Simulation summary

| Formula | Symmetry | Case | Theory | Result |
|---|---|---|---|---|
| Ta2CuNaO6 | R3 | at a pressure of 2 GPa | DFT-PBEsol | electron effective mass 0.60 m_e |
| HfCdAs2O8 | I-4m2 | (001) biaxial strain, ε = -1.6% | DFT-PBEsol | calculated band gap 2.63 eV |
| W3NbS5Se3 | Pm | (001) biaxial strain, ε = +0.75% | PBE+D3(BJ) | volume 18.8 Å³/atom |
| NiFe2 | Fmmm | - | SevenNet-l3i5 (machine-learned potential) | volume 11.6 Å³/atom |